{"compound": "cubic YAgAuZn", "space_group": "F-43m, #216", "method": "DFT-r2SCAN", "dip position in the reflection spectrum [nm]": 420, "reflectance at the dip minimum [%]": 33}
{"compound": "cubic BaSrSn4", "space_group": "F-43m, #216", "method": "DFT-r2SCAN", "dip position in the reflection spectrum [nm]": 410, "reflectance at the dip minimum [%]": 50}
{"compound": "trigonal Hf4Bi2SbAs", "space_group": "P-3m1, #164", "method": "DFT-r2SCAN", "dip position in the reflection spectrum [nm]": 520, "reflectance at the dip minimum [%]": 43}
{"compound": "orthorhombic Sr2AgSn3", "space_group": "Pmm2, #25", "method": "DFT-r2SCAN", "dip position in the reflection spectrum [nm]": 420, "reflectance at the dip minimum [%]": 46}
{"compound": "tetragonal HfRhPtAu", "space_group": "I-4m2, #119", "method": "DFT-r2SCAN", "dip position in the reflection spectrum [nm]": 560, "reflectance at the dip minimum [%]": 46}
{"compound": "CaPtZn", "space_group": "Pnma", "method": "DFT-r2SCAN", "dip position in the reflection spectrum [nm]": 690, "reflectance at the dip minimum [%]": 51}
{"compound": "InTe", "space_group": "P63/mmc", "method": "r2SCAN+rVV10", "dip position in the reflection spectrum [nm]": 670, "reflectance at the dip minimum [%]": 33}
{"compound": "Sc8CTe3Se3", "space_group": "R-3m", "method": "DFT-r2SCAN", "dip position in the reflection spectrum [nm]": 460, "reflectance at the dip minimum [%]": 23}
{"compound": "orthorhombic FrAuGa", "space_group": "Cmce, #64", "method": "DFT-r2SCAN", "dip position in the reflection spectrum [nm]": 690, "reflectance at the dip minimum [%]": 37}
{"compound": "orthorhombic Ru6Al5As", "space_group": "Immm, #71", "method": "DFT-r2SCAN", "dip position in the reflection spectrum [nm]": 650, "reflectance at the dip minimum [%]": 24}
{"compound": "tetragonal Li2Mg3Au2Cd", "space_group": "P-4m2, #115", "method": "DFT-r2SCAN", "dip position in the reflection spectrum [nm]": 460, "reflectance at the dip minimum [%]": 17}
{"compound": "orthorhombic TiMoRe", "space_group": "Cmcm, #63", "method": "DFT-r2SCAN", "dip position in the reflection spectrum [nm]": 440, "reflectance at the dip minimum [%]": 55}